crystal	case	functional	remark	mean surface-adsorbate C-Ti bond length [angstrom]	mean surface-adsorbate N-Ti bond length [angstrom]	mean Bader charge of the largest adsorbed fragment of a molecule [e]	change in the cell's dipole moment from the uninhibited surface (positive if its positive end points outward) [e Å]
bare TiN(100)	full inhibitor layer of butyl(dimethylamino)dimethylsilane (bound by SiMe2(nBu)(NMe2) → SiC8H20N* + ½ H2), 1.78 nm² cell, 1.7 molecules per nm²	r2SCAN+rVV10	this layer may not form	2.22	2.45	-0.63	0.12